Computed values

Within PBEsol+SOC, the americium chloride AmCl3 (P63/m, hexagonal) (remark: doubtful) is found to have an electronic density of states near the Fermi level (within about 0.2 eV) of 1.645 states/eV per atom.
A (11-20) slab of potassium titanium sulfide KTiS2 (R3m, rhombohedral) (3.5 Å film) was studied in r2SCAN meta-GGA (remark: doubtful: the cell's symmetry or starting geometry may have kept it from a lower structure), where its electronic density of states near the Fermi level (within about 0.2 eV) equals 1.272 states/eV per atom.